Q: What does rev-vdW-DF2 give for cleavage of chlorine from surface-bound AlClI₂, with AlI₂ and Cl both staying adsorbed, on Al₃Ta(110) terminated by aluminum (remark: this method missed its lab check; no saddle was found on the path; the top lies below the separated reactants or products)?
A: The barrier along the proposed path, relative to the adsorbed reactant is 0.34 eV and the apparent activation energy along the proposed path, relative to the reactant in the gas phase is -2.24 eV.